Formula & Space group & Method & Result \\
\hline
WHfSi & #129 & r²SCAN & lattice parameter a 3.753 Å; c-axis length 7.155 Å; density ρ 12.87 g cm⁻³; average nearest-neighbor distance 2.675 Å; average distance from W to its 8 nearest neighbors 2.651 Å \\
Y6O & P-31m & PBEsol & electronic density of states near the Fermi level (within about 0.2 eV) 1.400 states/eV per atom; polycrystalline shear modulus in the Voigt-Reuss-Hill approximation 31.18 GPa; Young's modulus (Voigt–Reuss–Hill average) 78.40 GPa; elastic constant C11 96.79 GPa; elastic constant C12 35.22 GPa; elastic constant C13 30.05 GPa \\